Simulation summary

| crystal | symmetry | case | theory | remark | formation energy from the elements [eV per atom] | measured |
|---|---|---|---|---|---|---|
| ZnAlGaSe₄ (zinc aluminum gallium selenide) | No. 82 | - | MACE-MPA-0 (machine-learned potential) | - | -0.75 | - |
| Ba₂CaPbO (barium calcium lead oxide) | No. 123 | - | PBEsol | - | -1.43 | - |
| cubic Ag₂O | - | - | r2SCAN | - | -0.15 | formation enthalpy -31.05 kJ/mol, or -0.1073 eV/atom (298.15 K) |
| BiScSn₂Sb₂Te₈ | - | free-standing 2D crystal | PBE | doubtful: it includes the strain energy of another functional's geometry | -0.36 | - |
| LaNi₄Pt intermetallic | No. 65 | - | r2SCAN | doubtful: it includes the strain energy of another functional's geometry | -0.46 | - |
| Cs₂PdCl₆ (cesium palladium chloride) | No. 225 | - | PBEsol | - | -1.29 | - |
| Bi₂Sb₂S₃Te₃ | No. 12 | - | revTPSS | doubtful: it includes the strain energy of another functional's geometry | -0.21 | - |
| TiNbO₄ (titanium niobium oxide) | No. 31 | - | PBEsol | - | -2.91 | - |
| MoSeTe | No. 8 | - | PBE+D3(BJ) | - | -0.47 | - |
| PbSb₂O₆ | No. 162 | - | SevenNet-0 (machine-learned potential) | - | -1.47 | - |
| Ag₂AlF₅ (silver aluminum fluoride) | No. 123 | - | PBE+D3(BJ) | - | -2.16 | - |
| CsRb₃Au₄ intermetallic | No. 123 | - | PET-MAD-S 1.6 (machine-learned potential) | - | -0.30 | - |
| Ge₃Si₇ | No. 44 | - | LDA | - | 0.01 | - |
| Ir₂FeMnLaAs₁₂ | No. 2 | - | PET-OMat-S (machine-learned potential) | - | -0.46 | - |
| Co₂CrSi Heusler alloy | - | - | MACE-MPA-0 (machine-learned potential) | - | -0.28 | - |
| MgHg3S3O | P3m1 | - | MACE-MPA-0 (machine-learned potential) | - | -0.54 | - |
| PdNi | P-6m2 | - | MACE-MPA-0 (machine-learned potential) | - | 0.09 | - |
| LiInTe2 | I4/mcm | - | PET-MAD-S 1.6 (machine-learned potential) | - | -0.63 | - |
| InBP₂ | No. 160 | - | LDA | doubtful: it includes the strain energy of another functional's geometry | 0.15 | - |
| In₄Sb₃As | No. 215 | - | PET-OMAD-S (machine-learned potential) | - | -0.09 | - |
| Zr₃TaC₄ (zirconium tantalum carbide) | No. 221 | - | PET-OMAD-S (machine-learned potential) | - | -0.91 | - |
| GaAlO₃ (gallium aluminum oxide) | No. 8 | - | PBEsol+D3(BJ) | doubtful: it includes the strain energy of another functional's geometry | -2.48 | - |
| HfSiSe | No. 129 | - | LDA | doubtful: it includes the strain energy of another functional's geometry | -1.09 | - |
| CoCu₃ intermetallic | No. 221 | - | SevenNet-0 (machine-learned potential) | - | 0.16 | - |
| HfSnPt₂S₈ (hafnium tin platinum sulfide) | - | free-standing 2D crystal | r2SCAN+rVV10 | doubtful: it includes the strain energy of another functional's geometry | -0.75 | - |
| CdZn₃S₄ (cadmium zinc sulfide) | No. 38 | - | PBEsol | - | -0.72 | - |
| Nb₂Ta₂P₃N | No. 5 | - | PET-MAD-S 1.6 (machine-learned potential) | - | -0.91 | - |
| InAl₂P₃ (indium aluminum phosphide) | No. 44 | - | PET-OMAD-S+D3(BJ) (machine-learned potential) | - | -0.39 | - |
| GeSb₂Se₂Te₂ | No. 160 | - | PBEsol | doubtful: it includes the strain energy of another functional's geometry | -0.17 | - |
| NbC (niobium carbide) | No. 194 | - | PET-MAD-S 1.6 (machine-learned potential) | - | -0.62 | NbC (fcc, Fm-3m): formation enthalpy -140.6 kJ/mol (298 K) |
| ZrTiSi₄ (zirconium titanium silicide) | No. 59 | - | PBEsol | doubtful: it includes the strain energy of another functional's geometry | -0.71 | - |
| InAlO₃ (indium aluminum oxide) | No. 155 | - | PBE+D3 | doubtful: it includes the strain energy of another functional's geometry | -2.23 | - |